DFT results

Formula, Symmetry, Case, Functional, Bulk modulus K [GPa]
CaInVF6, P312, -, PET-OMat-S (machine-learned potential), 27
Rb4CdAs2, R-3m, on the lattice of K4CdAs2, DFT (r2SCAN), 23